Calculated properties

Sn$_2$SeS in #31 was studied in vdW-DF3-opt2, where its density ρ equals 5.61 g/cm^3.